{"formula": "zinc silicon nitride (ZnSiN2)", "sg": "R3m", "case": "germanium at the silicon position, 1-in-7 replacement", "xc": "PET-MAD-S 1.6 (machine-learned potential)", "energy of substitution [eV]": 2.0}
{"formula": "Ge5S7Se3", "sg": "P3m1", "case": "Sb substituting for Se (site 2 of 3), 1 in 12", "xc": "PBE+D3(BJ)", "a [Å]": 3.473, "c lattice constant [Å]": 29.35, "mean dopant–neighbour distance over the 3 closest atoms [Å]": 2.690, "ΔV_atom/V_atom [%]": 1.039}